Calculated properties

Q: What does DFT-r2SCAN give for Mn3RhPd12 (P4/mmm, #123)?
A: The average Bader charge of Mn is 0.97 e, the average Bader charge of Rh is 0.13 e and the average Bader charge of Pd is -0.25 e.

Task: estimate the DFT-r2SCAN result for Nb2Co4P3 (P-62m, #189).
Answer: average Bader charge of Nb 1.42 e, average Bader charge of Co -0.06 e and average Bader charge of P -0.87 e